We ran r2SCAN+U fit to orders on Ni2SrF6 [I-42m] (transition: Néel) and found that its Curie-Weiss temperature from energy mapping is -247 K, its magnon bandwidth W from a fit to the energies of magnetic configurations is 61 meV and its spin-wave speed c from a spin model fitted to the energies of magnetic orderings is 23.6 km s⁻¹.
When CrMgRb2F6 [P4/mmm] is calculated with r2SCAN+U, the energy above the convex hull of competing phases is 34 meV atom⁻¹.
We ran DFT-r2SCAN on Rh8Ni12V3B6 [Fm-3m] and found that its formation energy from the elements is -0.4 eV per atom.
When LuTlF6 [Amm2] is calculated with optB86b-vdW, the density is 8.65 g/cm³ and the energy above the convex hull of competing phases is 31 meV atom⁻¹.
When ZrAsTe [Pnma] is calculated with DFT-r2SCAN, the net magnetization is 0.0 Bohr magnetons per atom.
We ran DFT-PBE on Bi9Cu2Pr3Ca6 [P-3] and found that its density is 6.84 g/cm³, its energy above the convex hull of competing phases is 75 meV atom⁻¹ and its D(EF) is 0.55 per eV per atom.
When Zn3N2 [Ia-3] is calculated with DFT-HSE06, the computed band-gap energy is 0.9 eV. Experimentally, Zn3N2 (Ia-3) has an optical gap of 1.52 eV (film, direct transition assumed, optical absorption).
When TaLi3S4 [Pmn21] is calculated with DFT-HSE06, the computed min. direct gap is 3.98 eV, the density is 3.14 g/cm³ and the energy above the convex hull of competing phases is 14 meV atom⁻¹.
When ZnMgTl2F6 [P4/mmm] is calculated with DFT-HSE06, the computed band-gap energy is 4.9 eV.
We ran r2SCAN+U+rVV10 on Mn2Ge3O8 [P4332] and found that its atomic volume is 11 Å3/atom.
When SmNi3Ge2 [P6/mmm] is calculated with DFT-PBE, the B0 is 130 GPa.
We ran r2SCAN+rVV10 on Ta2O4ICl [C2/m] and found that its modulus of elasticity in shear is 39 GPa and its Young's modulus (Y) is 95 GPa.
We ran DFT-r2SCAN on Rh5FeTi2B2 [P4/mbm] and found that its density is 9.11 g/cm³, its energy above the convex hull of competing phases is 63 meV atom⁻¹, its E_coh is 6.01 eV per atom and its D(EF) is 0.52 per eV per atom.
We ran DFT-r2SCAN on Zr3Cd2B4 [P-3m1] and found that its net magnetization is 0.0 Bohr magnetons per atom.
We ran DFT-r2SCAN on FeTi [P63/mmc] and found that its computed band-gap energy is 0.0 eV. Experiment gives FeTi (CsCl type, Pm-3m) a band gap of 0 eV (a metal, no gap).
When Mn2GeO5 [Cc] is calculated with r2SCAN+U+rVV10, the net magnetization is 1.0 Bohr magnetons per atom.